Simulation summary

diamond-cubic Ge (space group Fd-3m), P on Ge's site, at the measured lattice, charge +1, atom: Ge with 1 P at 2.42 Å and 3 Ge at 2.46 to 2.47 Å, 2.4 Å from the defect | HSE06 ΔSCF on r²SCAN geometries (remark: such values missed their lab check; one k-point can split like atoms by about 0.3 eV) | Ge 2p BE shift vs. pristine crystal: 0.62 eV